Computed values

Crystal	Space group	System	Theory	Result
Zn5HgS6	Pm	-	PBE0	calculated band gap 3.2 eV
delta-HfN (001) surface	-	4.5 Å film	LDA	density of states within about 0.2 eV of the Fermi energy 0.483 states/eV per atom